Crystal; Symmetry; Case; Functional; Remark; Result
LiMg2Ag; Fm-3m; (110) surface, 4.7 Å film; PBEsol; -; WF 3.62 eV
Bi2Sb2Se3Te3; -; neutral Se vacancy (site 2 of 3) in a sheet, 20-atom cell; LDA; doubtful; conduction band minimum below the vacuum level 4.60 eV
La2 Mg17; P63/mmc, hexagonal; neutral antisite Mg on the La sublattice (18-fold site), simulation box of 38 atoms; PW91; -; D(E) averaged from about 0.4 eV below to about 0.4 eV above EF 0.442 states/eV per atom
Co3 V1; I4/mmm, tetragonal; (100)-oriented surface, film 6.9 angstroms in thickness; LDA; doubtful; "D(E) averaged from about 0.2 eV below to about 0.2 eV above EF 1.435 states/eV per atom; spin polarisation near the Fermi level -26.03 %; maximum local spin moment 1.325 μ_B"